Relaxed structures from a DFT study of Y on Al's site in Al4Sb3As (P-43m)

They can include metastable forms and reference structures, such as a clean host or a free molecule. Learned potentials proposed many of the starting structures, and made any amorphous part.

A periodic cell (Al23As6Sb18Y), relaxed in r2SCAN+rVV10 with forces of up to 0.12 eV/Å left:
48
Lattice="-6.0351 -6.0351 6.0351 -6.0351 6.0351 6.0351 -6.0351 0 -12.0703" pbc="T T T"
Al -10.597 -1.405 -7.489
Al -7.486 1.5 -7.495
As -6.017 0.054 -6.071
Sb -8.945 -2.871 -6.049
As -12.064 0.01 -6.03
Sb -9.06 3.037 -6.02
Y -10.717 -4.758 -4.711
Al -13.512 -1.411 -4.558
Al -7.414 -1.356 -4.573
Al -10.619 1.455 -4.59
Al -4.582 1.466 -4.626
Sb -3.06 -0.013 -3.081
Sb -6.034 -2.995 -3.012
Sb -15.087 0.026 -2.973
Sb -9.043 0.027 -3.012
Sb -12.058 3.032 -3.034
Sb -12.055 -2.883 -2.921
Al -4.582 -1.448 -1.451
Al -10.589 -1.364 -1.369
Al -13.49 1.495 -1.427
Al -7.476 1.469 -1.447
Al -10.616 4.575 -1.418
Sb -9.023 -2.986 0.02
As -12.072 0.046 0.049
As -6.037 -0.01 -0.027
Sb -9.067 2.99 0.025
Al -4.58 1.419 1.386
Al -7.489 4.569 1.44
Al -13.484 -1.456 1.469
Al -7.456 -1.431 1.467
Al -10.617 1.451 1.499
Sb -6.043 2.943 2.948
Sb -12.031 -3.028 3.023
Sb -6.022 -3.006 3.042
Sb -9.04 -0.006 3.041
Sb -3.004 0.03 2.985
Sb -14.946 -0.059 3.171
Al -7.557 -4.594 4.509
Al -4.607 4.499 4.503
Al -10.603 -1.45 4.607
Al -7.475 1.45 4.601
Al -13.447 1.48 4.662
As -6.299 5.773 5.775
Sb -9.127 2.947 6.031
Sb -9.024 -3.009 6.05
As -12.053 -0.024 6.074
Al -10.65 1.415 7.525
Al -7.574 4.498 7.463

A periodic cell (Al23As6Sb18Y, charge +2), relaxed in r2SCAN+rVV10:
48
Lattice="-6.0351 -6.0351 6.0351 -6.0351 6.0351 6.0351 -6.0351 0 -12.0703" pbc="T T T"
Al -7.525 1.575 -7.507
Al -10.614 -1.443 -7.433
As -12.044 0.022 -6.005
As -6.169 0.107 -5.983
Sb -9.106 3.142 -6.007
Sb -9.093 -3.043 -5.942
Y -10.496 -5.31 -4.555
Al -13.421 -1.489 -4.56
Al -7.552 -1.421 -4.562
Al -10.618 1.495 -4.581
Al -4.594 1.48 -4.632
Sb -3.092 0.002 -3.084
Sb -12.11 3.094 -3.071
Sb -11.937 -3.097 -3.047
Sb -6.054 -3 -3.036
Sb -14.983 -0.008 -2.989
Sb -9.083 0.05 -3.002
Al -10.627 -1.436 -1.461
Al -4.604 -1.422 -1.457
Al -7.467 1.472 -1.488
Al -13.524 1.539 -1.419
Al -10.858 4.654 -1.361
Sb -9.01 3.122 -0.059
Sb -9.047 -2.955 0.027
As -6.032 0.036 -0.031
As -12.045 0.068 -0.022
Al -13.431 -1.423 1.429
Al -7.438 -1.401 1.439
Al -1.565 -1.413 1.403
Al -10.628 1.485 1.447
Al -4.571 1.458 1.397
Al -7.446 4.643 1.47
Sb -11.999 -2.977 3.045
Sb -6.003 -2.973 3.01
Sb -3.048 0.044 3.045
Sb -9.008 0.061 2.982
Sb -6.049 2.972 2.968
Sb -14.679 -0.35 3.591
Al -7.595 -4.493 4.452
Al -10.575 -1.363 4.616
Al -7.441 1.452 4.617
Al -13.33 1.552 4.819
As -6.332 5.897 5.724
Sb -9.028 -2.967 6.034
Sb -9.087 2.997 5.988
As -11.93 0.029 6.174
Al -10.519 1.474 7.584
Al -10.659 -1.445 10.504

A periodic cell (Al23As6Sb18Y, charge -2), relaxed in r2SCAN+rVV10 with forces of up to 0.18 eV/Å left:
48
Lattice="-6.0351 -6.0351 6.0351 -6.0351 6.0351 6.0351 -6.0351 0 -12.0703" pbc="T T T"
Sb -9.008 0.031 -9.084
Al -10.563 -1.424 -7.482
Al -7.422 1.497 -7.513
As -5.997 0.023 -6.057
Sb -9.005 -2.93 -5.987
As -12.055 -0.004 -6.018
Sb -8.998 3.002 -6.007
Y -11.008 -4.973 -5.088
Al -7.429 -1.387 -4.58
Al -10.604 1.443 -4.586
Al -4.583 1.457 -4.597
Al -13.509 -1.453 -4.532
Sb -11.982 -2.984 -3.028
Sb -6.01 -2.989 -3
Sb -9.021 0.025 -2.993
Sb -2.99 0.108 -2.986
Sb -12.022 3.012 -2.982
Sb -15.095 0.008 -2.948
Al -4.525 -1.444 -1.463
Al -10.548 4.638 -1.458
Al -10.627 -1.396 -1.427
Al -13.516 1.506 -1.399
Al -7.45 1.484 -1.442
As -6.021 -0.017 -0.055
Sb -9.061 -2.963 0.031
As -12.082 0.025 0.029
Sb -9.048 3.02 0.022
Al -7.464 -1.414 1.446
Al -4.56 1.4 1.36
Al -13.541 -1.377 1.509
Al -10.626 1.451 1.466
Al -7.513 4.594 1.505
Sb -6.025 2.898 2.924
Sb -12.062 -2.99 3.01
Sb -6.018 -2.957 3.01
Sb -9.051 0.007 3.032
Sb -15.075 0.136 3.038
Al -4.543 4.393 4.505
Al -10.657 -1.41 4.609
Al -7.47 1.448 4.612
Al -13.504 1.496 4.647
Al -7.419 -4.455 4.665
As -6.537 5.415 5.54
Sb -9.082 -2.954 6.036
As -12.129 -0.001 6.077
Sb -9.149 2.895 6.071
Al -10.697 1.384 7.541
Al -7.569 4.411 7.535

A periodic cell (Al23As6Sb18Y, charge -2, atomic moments summing to 0.6 μB), relaxed in r2SCAN+rVV10 with forces of up to 0.14 eV/Å left:
48
Lattice="-6.0351 -6.0351 6.0351 -6.0351 6.0351 6.0351 -6.0351 0 -12.0703" pbc="T T T"
Sb -9.023 0.04 -9.07
Al -10.55 -1.408 -7.453
Al -7.45 1.515 -7.508
As -6.013 0.037 -6.082
Sb -8.977 -2.924 -5.976
As -12.045 0.016 -6.013
Sb -9.017 3.024 -5.999
Y -10.96 -4.91 -4.981
Al -7.407 -1.378 -4.575
Al -10.595 1.458 -4.567
Al -4.614 1.478 -4.641
Al -13.483 -1.413 -4.517
Al -13.549 4.516 -4.539
Sb -3.076 0.039 -3.083
Sb -6.009 -2.99 -2.991
Sb -11.993 -2.948 -2.974
Sb -15.074 0.031 -2.951
Sb -9.019 0.022 -2.992
Sb -12.031 3.017 -2.988
Al -10.554 4.612 -1.451
Al -4.528 -1.458 -1.434
Al -10.604 -1.385 -1.39
Al -13.496 1.507 -1.382
Al -7.455 1.472 -1.431
Sb -9.025 -2.974 0.03
As -6.017 -0.026 -0.031
Sb -9.039 3.012 0.027
As -12.07 0.029 0.058
Al -4.572 1.407 1.39
Al -13.52 -1.412 1.525
Al -7.446 -1.422 1.474
Al -10.612 1.462 1.483
Al -7.479 4.579 1.489
Sb -12.039 -3.009 3.036
Sb -5.993 -2.977 3.041
Sb -9.033 0.01 3.042
Sb -6.003 2.941 2.967
Sb -15.05 0.083 3.065
Al -7.568 -4.508 4.504
Al -4.552 4.499 4.546
Al -10.609 -1.429 4.618
Al -13.485 1.475 4.637
Al -7.458 1.451 4.619
As -6.534 5.59 5.539
Sb -9.038 -2.972 6.073
As -12.082 -0.018 6.071
Sb -9.093 2.94 6.093
Al -10.656 1.393 7.529

A periodic cell (Al23As6Sb18Y, charge -4), relaxed in r2SCAN+rVV10 with forces of up to 0.16 eV/Å left:
48
Lattice="-6.0351 -6.0351 6.0351 -6.0351 6.0351 6.0351 -6.0351 0 -12.0703" pbc="T T T"
Sb -9.018 0.014 -9.067
Al -7.443 1.491 -7.529
Al -10.535 -1.384 -7.434
As -6.024 -0.015 -6.095
As -12.047 0.032 -5.998
Sb -8.974 2.964 -5.975
Sb -9.069 -2.995 -5.918
Y -11.205 -5.101 -5.23
Al -7.444 -1.421 -4.579
Al -4.671 1.471 -4.649
Al -13.483 -1.392 -4.486
Al -10.597 1.457 -4.528
Al -13.246 4.727 -4.47
Sb -3.093 0.107 -3.066
Sb -11.978 -3.027 -3.049
Sb -6 -2.98 -2.958
Sb -9.019 0.007 -2.964
Sb -15.079 0.026 -2.931
Sb -12.039 2.952 -2.898
Al -4.467 -1.458 -1.395
Al -10.657 -1.423 -1.42
Al -7.452 1.475 -1.407
Al -10.523 4.571 -1.44
Al -16.572 -1.452 -1.334
Al -13.532 1.481 -1.323
Sb -9.062 -2.966 0.04
As -5.999 -0.012 -0.03
As -12.089 -0.013 0.093
Sb -8.996 3.023 0.09
Al -4.57 1.416 1.432
Al -7.461 -1.387 1.458
Al -10.624 1.458 1.493
Al -13.564 -1.423 1.569
Al -7.441 4.627 1.568
Sb -5.972 -2.905 3.004
Sb -15.178 0.107 2.981
Sb -5.938 2.99 3.041
Sb -12.051 -2.991 3.067
Sb -9.033 0.032 3.07
Al -7.589 -4.342 4.487
Al -13.57 1.463 4.591
Al -7.456 1.497 4.649
Al -10.645 -1.38 4.651
As -6.778 5.533 5.196
Sb -9.085 -2.909 6.11
As -12.114 0.047 6.078
Sb -8.962 3.045 6.205
Al -10.611 1.437 7.524

A periodic cell (Al23As6Sb18Y, charge -4, atomic moments summing to 0.7 μB), relaxed in r2SCAN+rVV10 with forces of up to 0.15 eV/Å left:
48
Lattice="-6.0351 -6.0351 6.0351 -6.0351 6.0351 6.0351 -6.0351 0 -12.0703" pbc="T T T"
Al -7.353 -1.375 -10.48
Sb -9.062 0.033 -9.028
Al -7.457 1.507 -7.512
Al -10.552 -1.449 -7.417
As -6.027 0.002 -6.088
As -12.05 -0.001 -6.018
Sb -8.995 3 -5.976
Sb -9.047 -3.021 -5.926
Y -11.158 -5.132 -5.153
Al -7.439 -1.417 -4.592
Al -10.607 1.447 -4.572
Al -4.625 1.449 -4.639
Al -13.461 -1.45 -4.531
Sb -3.035 0.096 -3.055
Sb -11.974 -3.031 -3.034
Sb -5.99 -2.984 -2.977
Sb -15.043 0.034 -3.007
Sb -9.024 0.01 -2.996
Sb -12.007 2.987 -2.939
Al -4.475 -1.451 -1.423
Al -16.537 -1.425 -1.388
Al -10.645 -1.41 -1.43
Al -13.523 1.495 -1.38
Al -7.449 1.476 -1.443
Al -10.523 4.617 -1.446
As -6.009 -0.003 -0.053
Sb -9.051 -2.962 0.036
As -12.083 0.009 0.053
Sb -9.01 3.02 0.056
Al -4.576 1.421 1.405
Al -13.544 -1.392 1.544
Al -7.446 -1.397 1.452
Al -10.611 1.444 1.483
Al -7.449 4.592 1.527
Sb -12.033 -2.989 3.031
Sb -5.986 -2.947 3.004
Sb -15.116 0.121 3.011
Sb -5.919 2.993 3.02
Sb -9.015 0.035 3.065
Al -7.488 -4.428 4.563
Al -10.627 -1.403 4.632
Al -13.524 1.474 4.616
Al -7.437 1.519 4.643
As -6.727 5.409 5.331
Sb -9.063 -2.961 6.066
As -12.108 0.02 6.066
Sb -9.017 3.013 6.174
Al -10.638 1.431 7.497

A periodic cell (Al23As6Sb18Y, charge -3, atomic moments summing to 0.3 μB), relaxed in r2SCAN+rVV10 with forces of up to 0.16 eV/Å left:
48
Lattice="-6.0351 -6.0351 6.0351 -6.0351 6.0351 6.0351 -6.0351 0 -12.0703" pbc="T T T"
Sb -9.024 0.04 -9.049
Al -7.451 1.526 -7.502
Al -10.557 4.487 -7.511
Al -10.549 -1.409 -7.436
As -6.026 0.022 -6.07
As -12.051 0.026 -6.005
Sb -9.011 3.018 -5.971
Sb -9.058 -2.978 -5.918
Y -11.137 -5.054 -5.088
Al -7.443 -1.398 -4.575
Al -4.627 1.472 -4.625
Al -13.484 -1.413 -4.503
Al -10.61 1.462 -4.544
Al -13.418 4.606 -4.482
Sb -11.983 -2.983 -3.009
Sb -6.003 -2.973 -2.974
Sb -9.021 0.029 -2.974
Sb -3.045 0.106 -3.035
Sb -15.079 0.034 -2.948
Sb -12.035 2.995 -2.925
Al -4.493 -1.451 -1.426
Al -10.64 -1.386 -1.406
Al -7.451 1.488 -1.419
Al -10.544 4.624 -1.44
Al -13.534 1.505 -1.345
Sb -9.057 -2.953 0.042
As -6.007 -0.013 -0.044
As -12.086 0.026 0.075
Sb -9.028 3.03 0.057
Al -4.56 1.406 1.391
Al -7.457 -1.396 1.461
Al -10.619 1.463 1.496
Al -7.476 4.61 1.527
Al -13.551 -1.379 1.556
Sb -12.054 -2.986 3.042
Sb -5.991 -2.93 3.015
Sb -15.117 0.135 3.038
Sb -5.982 2.939 2.968
Sb -9.037 0.022 3.063
Al -7.502 -4.417 4.561
Al -10.64 -1.405 4.639
Al -13.524 1.493 4.633
Al -7.461 1.486 4.636
As -6.639 5.47 5.364
Sb -9.062 -2.94 6.078
As -12.109 0.025 6.081
Sb -9.036 2.996 6.155
Al -10.648 1.428 7.527

A periodic cell (Al23As6Sb18Y, charge -3, atomic moments summing to 1 μB), relaxed in r2SCAN+rVV10 with forces of up to 0.12 eV/Å left:
48
Lattice="-6.0351 -6.0351 6.0351 -6.0351 6.0351 6.0351 -6.0351 0 -12.0703" pbc="T T T"
Al -7.423 -1.389 -10.511
Al -7.474 1.509 -7.517
Al -10.563 -1.455 -7.418
As -6.04 0.01 -6.102
As -12.06 -0.008 -6.027
Sb -9.024 3.008 -5.996
Sb -9.026 -3.015 -5.948
Y -11.093 -5.082 -5.08
Al -4.641 1.457 -4.66
Al -7.438 -1.416 -4.602
Al -10.614 1.441 -4.586
Al -13.46 -1.451 -4.536
Sb -3.082 0.054 -3.097
Sb -11.984 -3.02 -3.013
Sb -6.004 -2.996 -2.993
Sb -15.041 0.036 -3.019
Sb -9.035 0.002 -3.012
Sb -12.023 2.997 -2.983
Al -7.469 1.464 -1.452
Al -10.552 4.602 -1.459
Al -4.506 -1.463 -1.43
Al -16.563 -1.427 -1.436
Al -10.637 -1.414 -1.424
Al -13.51 1.496 -1.398
As -6.027 -0.021 -0.053
Sb -9.042 -2.979 0.025
As -12.085 0.006 0.046
Sb -9.033 3.008 0.034
Al -4.597 1.404 1.401
Al -13.546 -1.414 1.524
Al -7.452 -1.416 1.463
Al -10.617 1.442 1.474
Al -7.467 4.574 1.5
Sb -12.042 -3.005 3.026
Sb -5.992 -2.977 3.019
Sb -3.047 0.032 3.04
Sb -15.082 0.086 3.045
Sb -5.948 2.988 3.003
Sb -9.023 0.025 3.057
Al -7.555 -4.489 4.505
Al -10.613 -1.431 4.62
Al -13.502 1.466 4.619
Al -7.447 1.501 4.636
As -6.683 5.469 5.38
Sb -9.054 -2.99 6.074
As -12.095 -0.014 6.058
Sb -9.044 3.001 6.151
Al -10.645 1.411 7.491

A periodic cell (Al23As6Sb18Y, charge -1, atomic moments summing to 0.3 μB), relaxed in r2SCAN+rVV10 with forces of up to 0.11 eV/Å left:
48
Lattice="-6.0351 -6.0351 6.0351 -6.0351 6.0351 6.0351 -6.0351 0 -12.0703" pbc="T T T"
Al -10.583 -1.423 -7.482
Al -7.473 1.497 -7.5
As -6.018 0.039 -6.07
Sb -8.93 -2.88 -6.044
As -12.059 -0.004 -6.02
Sb -9.048 3.037 -6.023
Y -10.829 -4.828 -4.906
Al -7.41 -1.367 -4.565
Al -10.61 1.453 -4.594
Al -4.602 1.47 -4.631
Al -13.498 -1.452 -4.542
Sb -3.072 0.016 -3.075
Sb -6.027 -3.006 -3.003
Sb -12.017 -2.942 -2.95
Sb -15.088 0 -2.966
Sb -9.038 0.023 -3.008
Sb -12.046 3.031 -3.031
Al -4.566 -1.461 -1.457
Al -10.591 4.61 -1.45
Al -10.603 -1.379 -1.392
Al -13.492 1.49 -1.433
Al -7.469 1.463 -1.447
Sb -9.035 -2.978 0.026
As -12.075 0.033 0.037
As -6.033 -0.025 -0.038
Sb -9.066 3.002 0.007
Al -4.581 1.405 1.377
Al -13.526 -1.406 1.492
Al -7.459 -1.436 1.469
Al -10.621 1.449 1.478
Al -7.508 4.568 1.459
Sb -6.051 2.913 2.934
Sb -12.059 -3.012 3.015
Sb -6.02 -3.01 3.039
Sb -9.049 -0.004 3.033
Sb -3 0.028 2.985
Sb -15.009 0.055 3.117
Al -7.56 -4.562 4.522
Al -4.605 4.454 4.493
Al -10.623 -1.446 4.603
Al -7.476 1.435 4.607
Al -13.464 1.476 4.669
As -6.423 5.635 5.663
Sb -9.047 -3.005 6.043
Sb -9.14 2.912 6.043
As -12.079 -0.029 6.079
Al -10.664 1.388 7.532
Al -7.591 4.46 7.483

A periodic cell (Al23As6Sb18Y, charge +1, atomic moments summing to 0.5 μB), relaxed in r2SCAN+rVV10:
48
Lattice="-6.0351 -6.0351 6.0351 -6.0351 6.0351 6.0351 -6.0351 0 -12.0703" pbc="T T T"
Al -10.545 -1.443 -7.49
Al -7.493 1.395 -7.428
As -12.015 0.003 -6.054
Sb -8.943 -2.936 -6.022
As -5.987 0.015 -6.03
Sb -9.036 3.03 -6.002
Y -11.092 -4.499 -4.716
Al -7.41 -1.4 -4.561
Al -10.608 1.432 -4.573
Al -4.595 1.5 -4.601
Sb -3.07 -0.029 -3.092
Sb -6.031 -2.997 -2.98
Sb -15.082 0.022 -3.005
Sb -9.021 0.018 -3.007
Sb -12.046 3.018 -3.024
Sb -12.228 -2.695 -2.659
Al -10.59 4.6 -1.459
Al -4.57 -1.454 -1.443
Al -13.482 1.464 -1.43
Al -7.451 1.459 -1.434
Al -10.525 -1.287 -1.262
Sb -8.999 -3.002 0.038
As -6.009 -0.014 -0.018
Sb -9.044 3.014 -0.01
As -12.064 0.091 0.103
Al -4.557 1.416 1.392
Al -7.476 4.579 1.423
Al -13.523 -1.394 1.498
Al -7.428 -1.438 1.472
Al -10.594 1.51 1.509
Sb -6.04 2.936 2.926
Sb -12.061 -2.992 3.036
Sb -5.989 -3.028 3.038
Sb -9.026 -0.003 3.015
Sb -2.972 0.006 2.969
Sb -15.129 0.081 3.016
Al -7.531 -4.635 4.475
Al -4.55 4.457 4.469
Al -10.579 -1.445 4.591
Al -13.512 1.448 4.591
Al -7.452 1.429 4.581
As -6.262 5.701 5.73
Sb -8.985 -3.038 6.03
As -12.072 -0.027 6.019
Sb -9.095 2.932 6.005
Al -7.462 -1.39 7.458
Al -10.655 1.409 7.467
Al -7.545 4.461 7.456

A periodic cell (Al23As6Sb18Y, charge +1, atomic moments summing to 0.5 μB), relaxed in r2SCAN+rVV10:
48
Lattice="-6.0351 -6.0351 6.0351 -6.0351 6.0351 6.0351 -6.0351 0 -12.0703" pbc="T T T"
Sb -9.06 0.036 -9.032
Al -7.445 1.497 -7.495
Sb -8.655 -2.62 -6.283
As -5.927 0.126 -6.066
As -12.11 0.03 -5.974
Sb -9.032 3.031 -6.024
Y -10.594 -4.541 -5.121
Al -10.587 1.447 -4.593
Al -13.521 -1.438 -4.5
Al -7.286 -1.254 -4.526
Sb -3.08 -0.02 -3.06
Sb -11.99 -2.976 -3.003
Sb -9.033 0.019 -3.008
Sb -12.031 3.03 -3.023
Sb -15.137 0.006 -2.937
Al -13.422 1.388 -1.454
Al -10.585 4.64 -1.465
Al -10.572 -1.429 -1.41
Al -4.596 -1.448 -1.433
Al -7.468 1.462 -1.435
Sb -8.976 -2.978 0.02
As -12.029 -0.008 0.045
As -6.034 -0.007 0.002
Sb -9.056 3.029 -0.018
Al -10.575 -4.497 1.442
Al -4.608 1.439 1.418
Al -7.504 4.578 1.45
Al -13.506 -1.436 1.491
Al -7.45 -1.421 1.497
Al -10.589 1.466 1.458
Sb -12.053 -3.007 3.044
Sb -9.054 -0.001 3.044
Sb -15.06 0.072 3.01
Sb -12.052 3.019 3.016
Sb -6.079 2.955 2.982
Sb -6.049 -3.046 3.089
Al -7.591 -4.635 4.565
Al -10.62 -1.443 4.621
Al -4.668 -1.37 4.606
Al -13.488 1.455 4.609
Al -7.511 1.45 4.62
Al -4.639 4.474 4.557
As -6.33 5.741 5.862
Sb -9.038 -3.006 6.079
As -12.087 -0.02 6.063
Sb -9.149 2.948 6.057
Al -10.676 1.409 7.527
Al -7.614 4.474 7.536

A periodic cell (Al23As6Sb18Y, charge +1, atomic moments summing to 0.5 μB), relaxed in r2SCAN+rVV10 with forces of up to 0.14 eV/Å left:
48
Lattice="-6.0351 -6.0351 6.0351 -6.0351 6.0351 6.0351 -6.0351 0 -12.0703" pbc="T T T"
Sb -8.96 -0.02 -9.038
Al -7.509 1.634 -7.455
Al -10.546 -1.499 -7.352
As -6.03 0.043 -6.133
As -12.018 0.056 -6.03
Sb -9.096 3.115 -5.996
Sb -9.233 -3.232 -5.748
Al -7.541 -1.472 -4.687
Al -4.565 1.457 -4.658
Al -10.624 1.504 -4.545
Y -11.572 -5.538 -3.709
Sb -6.012 -2.927 -3.062
Sb -3.002 0.034 -3.099
Sb -8.988 0.064 -3.057
Sb -12.028 -2.774 -2.951
Sb -15.028 0.088 -3.002
Sb -12.097 3.126 -3.022
Al -4.559 -1.385 -1.507
Al -7.401 1.472 -1.492
Al -10.532 -1.302 -1.397
Al -10.505 4.586 -1.403
Al -13.562 1.562 -1.337
Sb -9.01 -2.972 -0.008
As -5.985 0.018 -0.029
As -12.007 0.112 0.006
Sb -8.97 2.999 0.006
Al -13.389 -1.434 1.378
Al -7.428 -1.41 1.437
Al -4.525 1.419 1.425
Al -7.429 4.609 1.43
Al -10.587 1.499 1.491
Sb -5.979 2.992 2.947
Sb -11.986 -2.995 2.987
Sb -5.971 -2.95 3.023
Sb -9.003 0.02 3.004
Sb -14.788 0.016 3.084
Al -7.512 -4.525 4.49
Al -7.411 1.454 4.545
Al -10.563 -1.42 4.588
Al -13.369 1.556 4.659
As -6.185 5.917 5.786
Sb -9.142 2.922 5.911
Sb -9.003 -2.993 6.047
As -12.007 0.012 6.053
Al -7.614 4.479 7.284
Al -7.466 -1.357 7.467
Al -10.617 1.454 7.519
Al -10.601 -1.444 10.513

A periodic cell (Al23As6Sb18Y), relaxed in r2SCAN+rVV10 with forces of up to 0.22 eV/Å left:
48
Lattice="-6.0351 -6.0351 6.0351 -6.0351 6.0351 6.0351 -6.0351 0 -12.0703" pbc="T T T"
Al -7.522 1.513 -7.533
Sb -8.946 -2.775 -6.13
As -6.064 0.08 -6.075
Sb -9.105 3.06 -6.055
Y -10.597 -4.837 -4.838
Al -7.452 -1.325 -4.572
Al -10.655 1.47 -4.616
Al -4.63 1.491 -4.634
Sb -3.125 0.005 -3.086
Sb -12.101 3.049 -3.064
Sb -12.055 -2.97 -3.029
Sb -6.084 -2.996 -3.031
Sb -15.132 0.016 -2.969
Sb -9.1 0.043 -3.021
Sb -6.055 3.016 -3.016
Al -4.642 -1.443 -1.466
Al -13.528 1.51 -1.456
Al -7.539 1.48 -1.453
Al -10.662 -1.401 -1.44
Al -10.684 4.573 -1.411
Sb -9.082 -2.963 0.005
As -12.129 0.026 0.014
As -6.095 0.001 -0.039
Sb -9.127 2.997 0.022
Al -1.61 -1.518 1.429
Al -4.642 1.442 1.37
Al -7.558 4.585 1.438
Al -13.543 -1.447 1.474
Al -7.514 -1.42 1.458
Al -10.674 1.438 1.472
Sb -6.117 2.951 2.937
Sb -6.076 -3.001 3.031
Sb -9.1 0.001 3.03
Sb -3.072 0.059 2.968
Sb -14.969 -0.078 3.238
Al -7.632 -4.569 4.497
Al -4.641 -1.363 4.548
Al -4.697 4.508 4.491
Al -10.67 -1.432 4.596
Al -7.55 1.463 4.594
Al -13.484 1.502 4.676
As -6.391 5.79 5.765
Sb -9.094 -2.984 6.036
As -6.095 0.033 6.034
Sb -9.187 2.963 6.031
As -12.104 -0.011 6.081
Al -7.515 -1.425 7.507
Al -10.686 1.416 7.528

A periodic cell (Al23As6Sb18Y), relaxed in r2SCAN+rVV10:
48
Lattice="-6.0351 -6.0351 6.0351 -6.0351 6.0351 6.0351 -6.0351 0 -12.0703" pbc="T T T"
Al -7.481 1.471 -7.503
Sb -8.885 -2.845 -6.124
As -5.995 0.05 -6.066
As -12.056 0.004 -6.034
Sb -9.044 3.023 -6.042
Y -10.624 -4.741 -4.744
Al -13.512 -1.425 -4.572
Al -7.401 -1.369 -4.581
Al -10.597 1.451 -4.606
Al -4.564 1.463 -4.624
Sb -3.06 -0.021 -3.072
Sb -12.034 3.029 -3.057
Sb -6.032 -3.014 -3.015
Sb -15.08 0.01 -2.983
Sb -9.036 0.011 -3.026
Sb -12.06 -2.914 -2.942
Al -4.583 -1.466 -1.452
Al -13.459 1.474 -1.464
Al -7.48 1.455 -1.454
Al -10.579 -1.397 -1.4
Al -10.605 4.565 -1.422
Sb -9.013 -2.997 0.014
As -12.055 0.022 0.03
As -6.037 -0.017 -0.028
Sb -9.063 2.979 0.025
Al -4.586 1.426 1.382
Al -7.493 4.562 1.448
Al -13.471 -1.478 1.456
Al -7.461 -1.436 1.468
Al -10.613 1.437 1.488
Sb -12.027 -3.042 3.019
Sb -6.024 -3.014 3.043
Sb -9.049 -0.015 3.041
Sb -3.009 0.03 2.967
Sb -6.046 2.937 2.955
Sb -14.919 -0.095 3.176
Al -7.554 -4.607 4.512
Al -4.607 4.492 4.5
Al -10.613 -1.455 4.608
Al -4.562 -1.403 4.563
Al -7.483 1.436 4.599
Al -13.444 1.459 4.659
As -6.28 5.782 5.785
Sb -9.029 -3.017 6.036
Sb -9.115 2.943 6.038
As -12.047 -0.026 6.087
Al -10.639 1.413 7.53
Al -7.562 4.505 7.458

A periodic cell (Al47As12Sb36Y, charge +1, atomic moments summing to 0.5 μB), relaxed in r2SCAN+rVV10 with forces of up to 0.20 eV/Å left:
96
Lattice="6.0351 12.0703 6.0351 6.0351 6.0351 -12.0703 -6.0351 12.0703 -6.0351" pbc="T T T"
Y 1.092 19.626 -16.771
Sb 0.007 15.085 -15.088
Sb 3.012 18.161 -15.074
Sb 3.024 24.148 -15.076
Al 4.586 13.51 -13.505
Al 1.456 16.674 -13.532
Al 4.583 19.567 -13.513
Sb 3.065 9.028 -12.056
As 0.022 12.058 -12.071
As 6.043 12.065 -12.058
Sb -3.002 15.078 -12.06
Sb 3.01 15.094 -12.08
As 0.008 18.103 -12.051
As 6.01 18.112 -12.079
Sb 3.039 21.137 -12.028
Al 7.443 19.554 -10.653
Al 4.57 10.661 -10.59
Al 1.437 13.532 -10.638
Al 7.482 13.516 -10.611
Al -1.453 16.662 -10.615
Al 4.578 16.657 -10.63
Al 1.453 19.554 -10.61
Al 4.609 22.703 -10.591
Sb 3.049 6.029 -9.053
Sb 0.005 15.093 -9.064
Sb 6.016 15.082 -9.052
Sb 8.98 18.072 -9.122
Sb 0.012 9.044 -9.047
Sb -3.005 12.061 -9.049
Sb 2.977 12.103 -9.042
Sb 3.028 18.107 -9.045
Sb 0.002 21.123 -9.041
Sb 6.056 21.126 -9.03
Sb 3.022 24.144 -9.03
Sb 5.906 9.292 -8.758
Al 1.439 10.621 -7.471
Al -1.426 13.515 -7.492
Al 4.575 13.517 -7.467
Al 1.454 16.648 -7.49
Al 7.462 16.645 -7.481
Al 4.6 19.549 -7.476
Al 1.453 22.688 -7.472
Al 7.52 22.679 -7.463
Al 4.608 25.58 -7.476
Al 4.557 7.471 -7.412
Al 7.526 10.739 -7.339
Sb -2.889 15.18 -6.06
As 0.027 18.117 -6.059
As 0.001 6.031 -6.019
Sb -3.011 9.051 -6.031
Sb 2.976 9.054 -5.99
As -0.002 12.074 -6.023
Sb 8.98 15.018 -6.045
Sb 3.018 15.099 -6.019
As 6.046 18.106 -6.023
Sb 3.041 21.131 -6.035
As 6 12.123 -5.948
Al 1.402 7.488 -4.562
Al 4.571 10.613 -4.563
Al -1.477 10.652 -4.575
Al 1.448 13.516 -4.581
Al 10.55 16.552 -4.617
Al -1.386 16.709 -4.568
Al 4.595 16.662 -4.576
Al 1.477 19.528 -4.627
Al 7.5 19.545 -4.578
Al 4.61 22.692 -4.584
Al 7.448 13.524 -4.518
Sb -0.013 21.055 -3.089
Sb 0.011 2.995 -2.998
Sb -3.003 6.029 -3.011
Sb 2.999 6.05 -3.031
Sb -0.034 9.073 -3.007
Sb 3.011 12.077 -2.997
Sb 0.015 15.097 -3.003
Sb 6.032 15.125 -2.969
Sb 3.025 18.11 -3.011
Al 4.581 7.474 -1.454
Al 1.45 22.588 -1.546
Al 1.468 4.588 -1.443
Al 1.427 10.627 -1.442
Al 4.589 13.517 -1.433
Al 1.461 16.661 -1.437
Al 7.509 16.673 -1.419
Al -1.44 19.544 -1.442
Al 4.596 19.547 -1.437
Sb 3.004 9.045 -0.013
As 6.039 12.067 0.006
Sb 3.021 15.089 0.015
As 0.01 18.105 0.011
Al 4.582 10.608 1.427
Al 7.492 13.506 1.45
Al 4.602 16.641 1.464
Al 1.459 19.545 1.453
Al 4.511 13.453 4.494
As 5.804 11.777 5.773
